Formula, Space group, System, Functional, Remark, Surface energy [J/m²]
Sn2Te5, C2/m, "(010) surface, 10.7 Å film", BEEF-vdW, doubtful: it includes the strain energy of another functional's geometry, 0.31